compound  case  functional  remark  log10 of the reactive sticking coefficient at 300 °C, neglecting site blocking by the layer
reaction Ru(chd)(CO)3* → Ru(CO)3* + chd* on Ru(10-15) precovered with 11.8 H per nm²  1.69 nm² cell, chd: 1,3-cyclohexadiene  harmonic transition-state theory on optB88-vdW//rev-vdW-DF2  the same calculation in rev-vdW-DF2 missed its lab check on clean surfaces' barriers; DFT didn't follow the whole path; may be too fast, as any rise to the separated fragments isn't counted  0.0
HCHO* → HCO* + H* on Mo(110) already carrying 2.7 × 10¹⁴ CH$_2$CHCH$_2$/cm²  1.12 nm² cell  harmonic transition-state theory on r²SCAN+rVV10//rev-vdW-DF2  the same calculation in rev-vdW-DF2 missed its lab check on clean surfaces' barriers; any barrier to entering the layer is left out  0.0
reaction Ir(CH2CHCHCH2)(Cp)* → Ir(CH2CHCCH2)(Cp)* + H* on Ir(211) precovered with 7.7 O per nm²  1.82 nm² cell  harmonic transition-state theory on RPBE//rev-vdW-DF2  the barrier may be too high, as the path starts above the reactants' lowest state; may be too fast, as any rise to the separated fragments isn't counted  -22.9